compound & space group & theory & result \\
\hline
C$_9$H$_{10}$CuN$_6$O & P-1 & r2SCAN+rVV10 & formation energy -0.01 eV per atom \\
GaIr$_2$Y$_3$ & P4/mmm & DFT-r2SCAN & mean Bader charge (Y) 1.64 e; mean Bader charge (Ir) -1.87 e; mean Bader charge (Ga) -1.20 e \\
IrLa$_2$Mg$_4$Pd & Amm2 & DFT-r2SCAN & elastic constant (C44) 19.8 GPa; elastic constant (C55) 33.0 GPa; elastic constant (C66) 51.3 GPa \\
Ag$_3$Cu$_2$Sc$_3$ & P-62m & DFT-r2SCAN & width of hyperbolic range 0.00 eV; mean interband ε2 from 800 to 2500 nm 41 \\